{"compound": "rhombohedral ordered NbGa₀.₅Al₁.₅", "space_group": "No. 166", "method": "r2SCAN", "softest optical mode frequency at q = 0 (negative if unstable) [cm⁻¹]": 101.6}
{"compound": "trigonal KSrRhF₆", "space_group": "No. 149", "system": "+1.5% biaxial strain in the (11-20) plane, other dimensions held", "method": "r2SCAN", "softest optical mode frequency at q = 0 (negative if unstable) [cm⁻¹]": -41.94, "mean clamped-ion dielectric constant": 2.254, "zero-frequency electronic refractive index (directional average)": 1.501}
{"compound": "trigonal AgSnGaF₆", "space_group": "No. 143", "method": "rVV10", "softest optical mode frequency at q = 0 (negative if unstable) [cm⁻¹]": 61.95}
{"compound": "Al2Tl2TeSe3", "space_group": "P3m1", "method": "PBEsol", "softest optical mode frequency at q = 0 (negative if unstable) [cm⁻¹]": 32.28}